First-principles data

Calculations on FeAg$_{2}$Br$_{4}$ (Cmmm) with LAK (remark: doubtful: it includes the strain energy of another functional's geometry) yield a formation enthalpy of -0.76 eV per atom.
With AM05, we obtain for SnSrS$_{3}$ (C2/m) a formation enthalpy of -0.96 eV per atom.
With vdW-DF-cx, we obtain for AlInPSb (R3m) (remark: doubtful: it includes the strain energy of another functional's geometry) a formation enthalpy of -0.15 eV per atom.
Calculations on Ba$_{3}$GeSn$_{2}$O$_{9}$ (P-3m1) with mBEEF (remark: doubtful: it includes the strain energy of another functional's geometry) yield a formation enthalpy of -2.41 eV per atom.
Calculations on ordered CuS$_{0.5}$Te$_{0.5}$ (R3m) with AM05 (remark: doubtful: it includes the strain energy of another functional's geometry) yield a formation enthalpy of -0.05 eV per atom.
Calculations on Sc$_{3}$O (R-3c) with SevenNet-0 (machine-learned potential) yield a formation enthalpy of -1.51 eV per atom.
With r²SCAN, we obtain for PbFeMn$_{2}$ (P4/mmm) (remark: doubtful) a formation enthalpy of 0.24 eV per atom.
Calculations on Hf3MoSi2 (Cmmm) with r2SCAN+SOC (remark: doubtful: it includes the strain energy of another functional's geometry) yield a formation enthalpy of -0.48 eV per atom.